DFT results

Compound  Symmetry  System  Functional  Remark  Result  measured
trigonal GaBN2  P3m1  -  r²SCAN  -  calculated smallest direct gap 3.643 eV  -
orthorhombic LaZnGa intermetallic  Imma  -  PET-OMat-S (machine-learned potential)  -  shear modulus (Hill average) 30.46 GPa; Young's modulus (Hill average) 77.81 GPa; energy relative to the Imm2 structure 76.60 meV/atom; Poisson's ratio (Hill average) 0.277; longitudinal speed of sound in a polycrystal 3.753 km/s; transverse speed of sound in a polycrystal 2.084 km/s  -
tetragonal tantalum carbide (Ta4C5)  I4/m  -  SevenNet-l3i5 (machine-learned potential)  -  lowest optical phonon at the zone centre (negative if imaginary) 108.5 cm⁻¹  -
rhombohedral SrAsH  R3m  (0001) biaxial strain, ε∥ = +1.5%, ε⊥ = 0  vdW-DF-cx  -  calculated smallest direct gap 1.620 eV  -
delta-Al3Ni2  -  +4.5% [1-100]/[11-20] shear strain  PBEsol  -  density of states within about 0.2 eV of the Fermi level 0.267 states/eV per atom; energy relative to the unstrained cell 7.065 meV/atom; shear stress 3.742 GPa  -
ScNiLiAl  F-43m  -  MACE-MPA-0 (machine-learned potential)  -  longitudinal speed of sound in a polycrystal 6.391 km/s; transverse speed of sound in a polycrystal 3.849 km/s; elastic Debye temperature 515.9 K  -
trigonal NaPtO6I  P312  -  PBEsol  -  density 6.120 g/cm³; mean distance to the nearest neighbour 1.992 Å; lattice constant a 5.180 Å; lattice constant c 5.150 Å; mean distance from the Na site to its 6 nearest neighbours 2.419 Å  -
TiSnSSe3  Cm  -  rev-vdW-DF2  -  formation energy -0.7 eV per atom  -
TiSi  Pm-3m  -  HSE12s  -  calculated band gap 0.0 eV  TiSi (Pnma): band gap = 0 eV (metallic, no gap)
hexagonal hafnium indium nitride (Hf2InN)  P63/mmc  -  LDA  -  density of states within about 0.2 eV of the Fermi level 0.361 states/eV per atom  -
hexagonal V4C2SnGe  P-6m2  -  LDA  doubtful: the average over energy may be far from the value at the Fermi level itself, and can even change the other way  density of states within about 0.2 eV of the Fermi level 0.699 states/eV per atom  -
ZrSn2  P6422  -  r²SCAN  -  density of states within about 0.2 eV of the Fermi level 0.416 states/eV per atom  -
Y4Ir3Au  P4/mmm  +3% uniaxial strain along [100], other dimensions held  r²SCAN  -  energy relative to the unstrained cell 9.142 meV/atom; uniaxial stress, positive in tension 4.212 GPa  -
CsBrCl6  C2/m  -  PBEsol  without LO-TO splitting  highest zone-center phonon frequency 448 cm⁻¹  -
monoclinic strontium calcium platinum oxide (SrCaPt2O6)  C2/m  -  r²SCAN  -  density 8.536 g/cm³; mean distance to the nearest neighbour 2.101 Å; lattice constant a 10.07 Å; lattice constant b 3.175 Å; lattice constant c 14.94 Å; β of the conventional cell 90.09 °  -
YAgSeTe  R-3m  -  MACE-MPA-0+D3(BJ) (machine-learned potential)  -  elastic constant C44 16.61 GPa; Poisson's ratio (Hill average) 0.393; longitudinal speed of sound in a polycrystal 3.374 km/s; transverse speed of sound in a polycrystal 1.417 km/s; elastic Debye temperature 160.1 K  -
tetragonal TaMnNi2 intermetallic  P4/mmm  -  WC  -  density of states within about 0.2 eV of the Fermi level 0.533 states/eV per atom; mean Fermi velocity 3.544 10⁵ m/s; spin polarisation near the Fermi level -60.33 %; largest spin moment on one atom 1.921 μB  -
V4CrCo3  P4/mmm  +2% biaxial strain in the (001) plane  PBEsol  doubtful  energy relative to the unstrained cell 8.715 meV/atom  -
monoclinic La8Sb3As2S3  C2/m  -  PBEsol  -  volume 29 Å³ per atom  -
trigonal In4Ga2Te3Se3  P3m1  -  HSE06+D3  -  calculated smallest direct gap 1.013 eV  -
tetragonal Cd2Zn2SeTe3  P-4m2  -  Stillinger-Weber (force field)  -  volume 30 Å³ per atom  -
hexagonal NbMnGa intermetallic  P63/mmc  -  LDA  -  formation energy -0.2 eV per atom  -
orthorhombic tantalum vanadium oxide (TaVO4)  Pmn21  -  SCAN  -  largest spin moment on one atom 1.915 μB  -
tetragonal HfAuGeSi  P4/nmm  lattice parameters set to HfCuGeSi values  r²SCAN+rVV10  -  density of states within about 0.2 eV of the Fermi level 0.346 states/eV per atom  -